DFT results

SnGe3RuP4 (P1)
functional: DFT (r2SCAN)
electron effective mass: 0.23 m0

Al2B4As3Sb3 (P3m1)
functional: hybrid DFT (HSE06)
electron effective mass: 0.19 m0

KMg3ZnPAs2 (Pmm2, No. 25)
functional: DFT (LDA)
remark: doubtful
electron effective mass: 0.25 m0

GeScSbSe (P3m1)
functional: rVV10
remark: doubtful: the gap is so narrow that the bands may be inverted
electron effective mass: 1.28 m0

Bi4P2S3 (P-3m1, No. 164)
functional: sX-LDA
electron effective mass: 0.13 m0

PbFCl-type LaSeF (P4/nmm)
functional: DFT (LDA)
electron effective mass: 0.42 m0

Sr2ZnO3 (Imm2, No. 44)
functional: DFT (r2SCAN)
electron effective mass: 0.41 m0

Li2InCl3 (Immm, No. 71)
functional: optB86b-vdW
electron effective mass: 0.57 m0

PbCd2SeTe2 (Cm, No. 8)
functional: mBJ
electron effective mass: 0.44 m0

ordered Cs0.5Rb0.5InO2 (I-4, No. 82)
functional: DFT (r2SCAN)
electron effective mass: 0.36 m0

ordered Mg2In0.5Ga0.5BiN4 (Pm, No. 6)
functional: DFT (r2SCAN)
electron effective mass: 0.12 m0

ordered MgSi0.25Ge0.75N2 (P1, No. 1)
functional: DFT (r2SCAN)
electron effective mass: 0.28 m0

SrLi2S2 (P-3m1, No. 164)
functional: DFT (LDA)
electron effective mass: 0.65 m0

Tl2Li3I5 (C2/m, No. 12)
functional: TASK
electron effective mass: 0.67 m0

MgGaAsO (Pca21, No. 29)
functional: DFT (LDA)
electron effective mass: 0.14 m0

In2SiGeO6 (P31m)
functional: DFT (LDA)
electron effective mass: 0.29 m0

RbPbSbBr4Cl2 (C2, No. 5)
functional: DFT (LDA)
remark: doubtful: it relaxed to a cell whose proportions differ from the given one's by over 8%
electron effective mass: 0.50 m0

TlInMo2O8 (P-3m1, No. 164)
functional: TASK
remark: doubtful
electron effective mass: 3.13 m0

Ca4AsSbO (I4mm)
functional: vdW-DF
electron effective mass: 0.26 m0

K2SnSeTe (P21/m, No. 11)
functional: BLYP
electron effective mass: 0.36 m0

RbLiGeF6 (P312, No. 149)
functional: DFT (PBEsol)
electron effective mass: 0.70 m0

Sn6Si5Ge (Cm, No. 8)
functional: DFT (r2SCAN)
electron effective mass: 0.13 m0

CsRb2Au3Sb2 (R-3m, No. 166)
functional: DFT (r2SCAN)
electron effective mass: 0.34 m0

Ag2ZnGeS2Se2 (Fmm2, No. 42)
functional: DFT (r2SCAN)
electron effective mass: 0.11 m0